DFT results

Within HSE06, a regular Ge-Ge bond with added 2 F near the interface of GeO2 on Ge(001) (1.1 Å into the Ge from interface 1) (remark: one site in one model; not checked against measurements) is found to have a passivation energy gain relative to 2 free F atoms (positive = bound), for charge 0 both with and without the added atoms of 7.60 eV, a binding energy relative to 2 free F atoms (positive if bound), Fermi level at the VBM of Ge of 7.60 eV, an energy released on binding 2 free F atoms, EF at mid-gap of Ge of 7.60 eV and an Eb relative to 2 isolated F atoms (Eb > 0 if bound), EF at the conduction band minimum of Ge of 7.60 eV.
a V_O–2F complex near the a-SiO2/monolayer MoS2 interface (d_int = 1.8 Å (in a-SiO2, from interface #1)) was studied in r2SCAN+rVV10 (remark: one site in one model; includes a wider rearrangement of the stack; not checked against measurements), where its binding energy (positive if bound) relative to 2 free F atoms (Fermi level at the VBM of monolayer MoS2) equals 11.70 eV.
an O vacancy with added 2 F near the interface of amorphous SiO2 on amorphous InGaZnO4 (model 2) (d_int = 5.7 Å (in a-SiO2, from interface #2)) was studied in HSE06 (remark: one site in one model; a lower state of another sort isn't counted; not checked against measurements), where its binding energy against dissociation into 2 free F atoms (positive = bound), at EF = EV of amorphous InGaZnO4 equals 6.53 eV and its total binding energy with respect to 2 isolated F atoms (positive = stable), Fermi level at the middle of the a-InGaZnO4 band gap equals 9.15 eV.
Within HSE06, an O vacancy with added 2 F near the interface of SiO2 on the polar faces of 4H-SiC (5.0 Å deep in amorphous SiO2 measured from interface 1, SiO2 on the (0001) Si face of 4H-SiC) (remark: one site in one model; not checked against measurements) is found to have a passivation energy gain relative to 2 free F atoms (positive = bound), for charge 0 both with and without the added atoms of 11.27 eV, a binding energy (positive if bound) relative to 2 free F atoms (Fermi level at the VBM of 4H-SiC) of 11.27 eV, a binding energy (positive if bound) relative to 2 free F atoms (Fermi level at mid-gap of 4H-SiC) of 11.27 eV and a binding energy (positive if bound) relative to 2 free F atoms (Fermi level at the CBM of 4H-SiC) of 11.27 eV.
a V_O–2F complex near the interface of SiO2 on the polar GaN faces (N-face (000-1) GaN/a-SiO2 interface 2, 1.4 Å into the SiO2) was studied in r2SCAN (remark: one site in one model; not checked against measurements), where its passivation energy gain relative to 2 free F atoms (positive = bound), for charge 0 both with and without the added atoms equals 10.08 eV and its binding energy of 2 F atoms with respect to free atoms, positive for bound, Fermi level at the GaN conduction-band edge equals 10.08 eV.
a normal Si–Si bond plus 2 extra F atoms near the interface of SiO2 with Si0.5Ge0.5(001) pseudomorphically strained to Si (in the Si0.5Ge0.5, 1.6 Å away from interface 1) was studied in HISS (remark: one site in one model; its depth differs with its charge; not checked against measurements), where its passivation energy gain relative to 2 free F atoms (positive = bound), for charge 0 both with and without the added atoms equals 9.53 eV, its binding energy of 2 F atoms with respect to free atoms, positive for bound, Fermi level at the Si0.5Ge0.5 valence-band edge equals 9.53 eV, its dissociation energy into 2 free F atoms, Fermi level at midgap of Si0.5Ge0.5 equals 9.53 eV and its binding energy of 2 F atoms with respect to free atoms, positive for bound, Fermi level at the Si0.5Ge0.5 conduction-band edge equals 9.53 eV.